First-principles data

We ran r²SCAN with spin–orbit coupling on ScNi2Rh (P4/mmm) and found that its orbital moment μL of Rh for spins parallel to the c axis is 0.021 Bohr magnetons and its Rh orbital magnetic moment (spin quantization axis along a) is 0.024 Bohr magnetons.
When NiIr (C2/m, #12) is calculated with r²SCAN with spin–orbit coupling, the MAE/V is 4.12 MJ/m³ and the MAE is 0.64 meV per magnetic atom.
When cubic PbTiO₃ (100) on a cubic PbS (100) substrate is calculated with r²SCAN+rVV10 with HSE06 band edges, the conduction band step from PbS to PbTiO₃ is 0.71 eV.
We ran r²SCAN+rVV10 with HSE06 band edges on tetragonal Zr₃GeO₈ (001) on a SiO₂ (110) [I-42d] substrate and found that its valence band step from SiO₂ to Zr₃GeO₈ is 0.59 eV and its conduction band step from SiO₂ to Zr₃GeO₈ is -1.52 eV.
When Rb2LiNpCl6 (C2/m) is calculated with r²SCAN+rVV10, the NN Li–Cl separation is 2.55 Å, the NN Np–Cl separation is 2.72 Å and the NN Rb–Cl separation is 3.30 Å.
We ran r²SCAN+rVV10 on hexagonal C (0001)/TaN (11-20) [P-62m] (remark: this method missed its lab check) and found that its smallest cross-interface atomic separation is 3.26 Å and its contact potential difference is -0.81 eV.
We ran r²SCAN+U on SmCu₃Fe₄O₁₂ (Im-3, #204) (at 600 K) and found that its wavenumber below which vibrational modes carry 50% of the heat current is 65 1/cm and its wavenumber below which vibrational modes carry 90% of the heat current is 249 1/cm.
When BiAuSeS (R3m, #160) is calculated with r²SCAN+rVV10, the absolute value of the nuclear quadrupole coupling constant of gold is 587 MHz and the highest ν_NQR(Au) is 293 MHz.